{"formula": "GaN", "case": "zinc-cadmium pair (Zn_Ga–Cd_Ga), charge 0, spin 1, about C1 symmetry, nucleus: Zn with 4 N at 2.00 to 2.02 Å, part of the defect, 2.02 Å from the atom with the most spin", "xc": "PBEsol on HSE06 geometries", "remark": "the isotropic part lacks core polarization", "⁶⁷Zn Fermi contact parameter a [MHz]": -11.1, "⁶⁷Zn dipolar hyperfine coupling T (A∥ = a_iso + 2T) [MHz]": -2.42}
{"formula": "ZnO", "case": "lead atom occupying a zinc lattice site (Pb_Zn), charge +1, spin 1/2, about C3v symmetry, nucleus: Zn with 4 O at 1.96 to 2.02 Å, 5.19 Å from the atom with the most spin", "xc": "HSE06", "remark": "the isotropic part lacks core polarization", "⁶⁷Zn Fermi contact parameter a [MHz]": 0.96, "⁶⁷Zn dipolar hyperfine coupling T (A∥ = a_iso + 2T) [MHz]": 0.16}
{"formula": "hexagonal La₂O₃", "case": "zinc atom occupying a lanthanum lattice site (Zn_La), charge +1, spin 1, about Cs symmetry, nucleus: Zn with 4 O at 2.00 to 2.09 Å, part of the defect, 3.34 Å from the atom with the most spin", "xc": "r2SCAN on HSE06 geometries", "remark": "a lower, rearranged state exists; the isotropic part lacks core polarization", "⁶⁷Zn Fermi contact parameter a [MHz]": -2.10, "⁶⁷Zn dipolar hyperfine coupling T (A∥ = a_iso + 2T) [MHz]": 0.07}
{"formula": "AlN", "case": "zinc-hafnium pair (Zn_Al–Hf_Al), charge +1, spin 1/2, about Cs symmetry, nucleus: Zn with 4 N at 1.96 to 2.19 Å, part of the defect, 2.19 Å from the atom with the most spin", "xc": "DD-PBE0 on HSE06 geometries", "remark": "the isotropic part lacks core polarization", "⁶⁷Zn Fermi contact parameter a [MHz]": -54.4, "⁶⁷Zn dipolar hyperfine coupling T (A∥ = a_iso + 2T) [MHz]": 9.33}